Compound & Symmetry & Functional & Remark & Highest zone-center phonon frequency [cm⁻¹] \\
\hline
SnZrHfBa$_{3}$O$_{9}$ & Amm2, #38 & MACE-MPA-0 (machine-learned potential) & without LO-TO splitting & 710 \\